Computed values

* the gas-phase dissociative ionization e⁻ + ZrCp(NMe2)3 → ZrCp(NMe2)2 + NMe2⁺ + 2 e⁻: B2GP-PLYP-D3(BJ)//ωB97X-D3(BJ) (remark: not checked against measurements; a ground state's spin is unsure; the ion is taken intact, though it has a lower isomer) thermochemical threshold energy at 0 K 12.48 eV